Crystal  Symmetry  System  Method  DOS near EF (about ±0.4 eV) [states/eV per atom]  Strain-induced change in total energy [meV atom⁻¹]  Uniaxial stress (+ tensile, − compressive) [GPa]
orthorhombic Al8 Ir1 Ni2 Pt1 Rh4  Imm2  uniaxial [001] strain of -3%  GGA-PBEsol  0.440  4.413  0.526